## one Ta atom on unsupported monolayer h-BN with one missing N atom, at the site where it settles coming from above, 71 atoms per repeat unit of the sheet
r2SCAN+rVV10 results
highest occupied molecular orbital (HOMO) energy with respect to the vacuum on the atom's side of the sheet: -4.31 eV
lowest unoccupied eigenvalue aligned to the electrostatic vacuum potential on the atom's side: -2.87 eV